r²SCAN predicts that a substitutional Ti impurity at the Ta site (TiTa) (4-fold site) in Ta₃Si (tantalum silicide) in P1, #1 (1 in every 24 substituted) has a density of states N(E) averaged over approximately EF ± 0.4 eV of 0.614 states/eV per atom. GGA-PBEsol predicts that Bi substituting for Te (next to 3 Ir) in RhIr2Te6 in C2/m (8.33% Bi) has a density of states N(E) averaged over approximately EF ± 0.4 eV of 0.372 states/eV per atom. GGA-PBEsol gives a substitutional Co impurity at the Au site (CoAu) in A15 AuTa₃ (1 in every 8 substituted) a density of states N(E) averaged over approximately EF ± 0.4 eV of 1.089 states/eV per atom. HISS predicts that a neutral vacant Sc site (VSc) (site 3 of 3) in Sc₅N₄ (scandium nitride) in R3̄m, #166 (supercell size: 36 atoms) has a density of states N(E) averaged over approximately EF ± 0.4 eV of 0.141 states/eV per atom.